Computed values

formula; symmetry; functional; mean electron effective mass [m_e]
AcIBrF; R3m, #160; r²SCAN+rVV10; 0.72
K2AuOH; P21/m; r2SCAN meta-GGA; 0.53
silver scandium zirconium sulfide (AgScZrS4); Imma, #74; r2SCAN meta-GGA; 0.46
KIrBeH6; P312; r2SCAN meta-GGA; 0.86
Te2O5; P21, #4; r2SCAN meta-GGA; 1.20
rubidium zinc indium bromide (RbZnInBr4); P21/m, #11; r²SCAN+rVV10; 0.68
Sr2Ag2ZrS5; C2/m; r2SCAN meta-GGA; 0.57
Ag2HgSiS4; Pmn21, #31; r2SCAN meta-GGA; 0.22